{"compound": "dissociation of Al(CH₃CH(CH₂)CH₃)2F* into Al(CH₃CH(CH₂)CH₃)2* and F* on Al-terminated γ-TiAl(110)", "method": "rev-vdW-DF2", "remark": "this method missed its lab check", "activation barrier relative to the adsorbed reactant [eV]": 0.58, "saddle-point energy with respect to the gaseous reactant [eV]": -1.13}
{"compound": "H-transfer step from adsorbed CCHCHO to the Cu(111) surface, CCHCHO* → CCHCO* + H*", "method": "RPBE//rev-vdW-DF2", "activation barrier relative to the adsorbed reactant [eV]": 1.24}
{"compound": "H-transfer step from adsorbed NH₂NH to the Ru(0001) surface, NH₂NH* → NH₂N* + H*", "method": "r²SCAN+rVV10//rev-vdW-DF2", "remark": "the same calculation in rev-vdW-DF2 missed its lab check", "activation barrier relative to the adsorbed reactant [eV]": 1.33}
{"compound": "elementary step HCO* → CO* + H* over the silicon-terminated (021) facet of C49-phase TiSi₂ (axis convention a < c < b)", "method": "r²SCAN+rVV10//rev-vdW-DF2", "remark": "the same calculation in rev-vdW-DF2 missed its lab check", "activation barrier relative to the adsorbed reactant [eV]": 0.99}